First-principles data

When TaNb$_2$HfC$_4$ (Pmmm, #47) (at the lattice parameters of TiNb$_2$TaC$_4$) is calculated with GGA-PBEsol, the electron-phonon interaction constant lambda is 0.614 and the electron mean free path at 300 K is 5.838 nm.
We ran r²SCAN on AlTa$_2$ (Fmmm, #69) and found that its electron-phonon interaction constant lambda is 0.520 and its electron mean free path at 300 K is 6.199 nm.
We ran GGA-PBEsol on YLaMg$_4$ (F$\bar{4}$3m, #216) and found that its electron-phonon interaction constant lambda is 0.701 and its electron mean free path at 300 K is 2.624 nm.
When NbH (Cccm, #66) is calculated with r²SCAN, the electron-phonon interaction constant lambda is 0.304 and the electron mean free path at 300 K is 13.81 nm.
We ran GGA-PBEsol on MgPd2Al (Fm-3m) and found that its electron-phonon interaction constant lambda is 0.319 and its electron mean free path at 300 K is 18.19 nm.
We ran r²SCAN on ordered Ti$_{0.5}$Zr$_{0.5}$B (Amm2, #38) (at the lattice parameters of TiTaB$_2$) and found that its electron-phonon interaction constant lambda is 0.400 and its electron mean free path at 300 K is 5.174 nm.
We ran r²SCAN on V$_2$TiC$_2$ (Immm, #71) and found that its electron-phonon interaction constant lambda is 0.226 and its electron mean free path at 300 K is 9.778 nm.
When AgPtTa$_6$ (Pm$\bar{3}$, #200) is calculated with GGA-PBEsol (remark: doubtful), the electron-phonon interaction constant lambda is 2.179 and the electron mean free path at 300 K is 0.877 nm.
We ran GGA-PBEsol on Ta$_3$B$_4$ (Immm, #71) and found that its electron-phonon interaction constant lambda is 0.339 and its electron mean free path at 300 K is 12.17 nm.
When LuSi (Cmcm, #63) (at the lattice parameters of ScSi) is calculated with GGA-PBEsol, the electron-phonon interaction constant lambda is 0.234 and the electron mean free path at 300 K is 10.44 nm.
When YNi3ZnAl (P2/m) (on the lattice of CaNi3ZnAl) is calculated with r²SCAN, the electron-phonon interaction constant lambda is 0.319 and the electron mean free path at 300 K is 7.789 nm.
We ran GGA-PBEsol on NiAgV$_6$ (Pm$\bar{3}$, #200) (remark: doubtful) and found that its electron-phonon interaction constant lambda is 1.486 and its electron mean free path at 300 K is 0.737 nm.
When SnAgNi$_2$ (Cmcm, #63) is calculated with r²SCAN, the electron-phonon interaction constant lambda is 0.327 and the electron mean free path at 300 K is 8.150 nm.
We ran GGA-PBEsol on Pt3Rh (Cmmm) and found that its electron-phonon interaction constant lambda is 0.533 and its electron mean free path at 300 K is 4.446 nm.
When RhP (Pnma, #62) is calculated with GGA-PBEsol, the electron-phonon interaction constant lambda is 0.574 and the electron mean free path at 300 K is 3.648 nm.
We ran r²SCAN on Ag$_2$Pd$_6$B (Fm$\bar{3}$m, #225) and found that its electron-phonon interaction constant lambda is 0.091 and its electron mean free path at 300 K is 48.50 nm.
When CaZnSn (C2/m) is calculated with r²SCAN, the electron-phonon interaction constant lambda is 0.450 and the electron mean free path at 300 K is 6.091 nm.
We ran GGA-PBEsol on MoPt (Pmma) and found that its electron-phonon interaction constant lambda is 0.508 and its electron mean free path at 300 K is 5.456 nm.
When HfNbTa$_2$N$_4$ (Pmm2, #25) is calculated with r²SCAN, the electron-phonon interaction constant lambda is 0.343 and the electron mean free path at 300 K is 5.291 nm.
We ran r²SCAN on Ti$_3$VC$_2$Ga$_2$ (P3m1, #156) (remark: doubtful) and found that its electron-phonon interaction constant lambda is 0.431.
We ran r²SCAN on ZrSi$_2$ (Cmmm, #65) and found that its electron-phonon interaction constant lambda is 0.365 and its electron mean free path at 300 K is 9.934 nm.
We ran GGA-PBEsol on RuV$_3$ (Pm$\bar{3}$n, #223) and found that its electron-phonon interaction constant lambda is 0.487 and its electron mean free path at 300 K is 3.466 nm.
We ran GGA-PBEsol on Al$_3$AgPtRu (Amm2, #38) (at the lattice parameters of RuPtCuAl$_3$) and found that its electron-phonon interaction constant lambda is 0.509 and its electron mean free path at 300 K is 4.552 nm.
When TaHf$_3$N$_4$ (Pmm2, #25) is calculated with r²SCAN, the electron-phonon interaction constant lambda is 0.543 and the electron mean free path at 300 K is 5.520 nm.